First-principles data

HfZr3Co4Ni4In4 (space group P-43m)
functional: r²SCAN+rVV10
remark: doubtful: it includes the strain energy of another functional's geometry
energy relative to the composition-weighted average of HfCoNiIn and ZrCoNiIn in their F-43m forms: 0.136 meV atom⁻¹